{"compound": "Al2GaInN4", "space_group": "Cm", "system": "neutral Al-on-Ga antisite, pure-element reservoirs, 32-atom supercell", "method": "PW91", "remark": "doubtful: it includes the strain energy of another functional's geometry", "ΔEf [eV]": -2.12}
{"compound": "CuAu-ordered InAlAs2", "space_group": "P-4m2", "system": "neutral As vacancy, 32-atom cell, from the pure elements", "method": "SevenNet-0 (machine-learned potential)", "ΔEf [eV]": 2.28}
{"compound": "ordered Mg0.25Zn0.75O", "space_group": "Pm-3m", "system": "neutral O vacancy (next to 6 Zn), pure-element reservoirs, 32-atom supercell", "method": "PBEsol+D3", "remark": "doubtful: it includes the strain energy of another functional's geometry", "ΔEf [eV]": 4.75}
{"compound": "stannite SnHgCu2Se4", "space_group": "I-42m", "system": "neutral Se-on-Sn antisite, pure-element reservoirs, 32-atom supercell", "method": "PBEsol", "remark": "doubtful", "ΔEf [eV]": 1.97}
{"compound": "ordered Sc0.6Ga0.4N", "space_group": "C2/m", "system": "neutral N vacancy (site 3 of 3), pure-element reservoirs, 30-atom supercell", "method": "PBEsol", "ΔEf [eV]": 3.14}
{"compound": "wurtzite gallium(III) phosphide", "system": "neutral H interstitial, 36-atom simulation cell, Ga-rich chemical potentials", "method": "PBEsol", "ΔEf [eV]": 1.84}
{"compound": "MgLi11", "space_group": "P-6m2", "system": "neutral B interstitial, 48-atom simulation cell, Li-rich chemical potentials", "method": "PW91", "remark": "doubtful: it includes the strain energy of another functional's geometry", "ΔEf [eV]": 1.47}
{"compound": "Ru2WN3", "space_group": "P3m1", "system": "neutral Ru vacancy (site 1 of 4), 48-atom cell, from the pure elements", "method": "r2SCAN", "remark": "doubtful: it includes the strain energy of another functional's geometry", "ΔEf [eV]": 1.14}